Computed values

crystal & space group & case & method & remark & mean distance from the Te site to its first shell of neighbours [Å] \\
\hline
LaVTe$_4$ & P2/m & - & PBE+D3(BJ) & - & 2.775 \\
diarsenic tritelluride (As$_2$Te$_3$) & C2/m & - & PBE+D3(BJ) & - & 2.885 \\
CuC$_2$N$_2$Te$_2$ & - & 2D slab & LDA & doubtful & 2.010 \\
Ag$_2$H$_2$OTe & Pm & - & GGA-PBEsol & - & 1.737 \\